Computed values

Compound & Case & Functional & Remark & Threshold recoil energy (at which the Hf leaves as HfFO2) [eV] \\
\hline
a-HfO2, initially bare, with O swapped for 2 F at 0.8 nm⁻² & recoil ejection of Hf from the surface, kick along the outward normal to the Hf atom, which has 5 Hf-O and 1 Hf-F bonds to the surface and lies 1.08 Å below the highest atom, 1.19 nm² cell at 0 K & r²SCAN molecular dynamics & not checked against measurements; may be off, as the trajectory didn't conserve energy well; it passes close to another atom; a learned potential made the glass & 19.1 \\